First-principles data

- monoclinic C$_7$H$_{11}$Cl$_4$N$_2$Sb in C2/c: r2SCAN with spin–orbit coupling spin-orbit-induced spin splitting in the valence band 0.00 meV, k-linear spin-splitting coefficient of the valence band 0.00 eV Å, CB spin splitting 0.00 meV, conduction band spin splitting parameter α$_c$ 0.00 eV Å
- Y2Mg3 in P4/mmm: r²SCAN elastic constant C$_{11}$ 57.2 GPa, elastic constant C$_{12}$ 33.7 GPa, elastic constant C$_{13}$ 34.8 GPa, elastic constant C$_{33}$ 61.8 GPa, elastic constant C$_{44}$ 42.4 GPa, elastic constant C$_{66}$ 42.5 GPa